First-principles data

Within DD-PBE0 on HSE06 geometries, Ga on Al's site next to interstitial N in wurtzite AlN (P63mc) (charge +1, spin 1, about Cs symmetry, nucleus: Al with 4 N at 1.85 to 1.90 Å, 1.9 Å from the atom with the most spin) is found to have an e²qQ/h of ²⁷Al of 14.4 MHz and an integrated spin magnetization in the atom's Voronoi volume of 0.035 electrons. The F–Hf complex (F_O–Hf_Al) in α-aluminium oxide (R3̄c) (charge +1, spin 1/2, about C1 symmetry, nucleus: Al with 6 O at 1.84 to 2.00 Å, 3.61 Å from the atom with the most spin) was studied in HSE06, where its e²qQ/h of ²⁷Al equals -4.15 MHz, its nuclear quadrupole coupling asymmetry η equals 0.51, its integrated spin magnetization in the atom's Voronoi volume equals 0.004 electrons, its N_s↑ − N_s↓ in the atom's PAW sphere equals 0.002 electrons, its p contribution to the site's PAW-sphere spin magnetisation equals 0.002 electrons and its integrated d spin density inside the atomic PAW sphere equals 0.001 electrons.